Si(100)-(2×1), with one H on each dimer atom, after adsorbing 5.1 HCl per nm², 1.18 nm² cell by r2SCAN+rVV10 (remark: a rebuilt layer, which a real surface needn't reach; from a provisional projection) => avg. ICOHP(Si–Si) of intact backbonds before modification (lifted surface Si bound to 3 added Cl) -5.06 eV, ⟨ICOHP⟩ of intact backbonds to Si after modification (lifted surface Si bound to 3 added Cl) -5.65 eV